Simulation summary

formula & case & theory & remark & monolayer thickness (top atom of the uncoated surface to top atom of the molecules, excluding H) [angstrom] \\
\hline
bare TiN(100) & ordered monolayer of the thiol C8H18S (R-SH → RS* + ½ H2, R = octyl), 4.48 molecules per nm², 2 per cell & rev-vdW-DF2 & this kind of calculation missed its lab check & 10.0 \\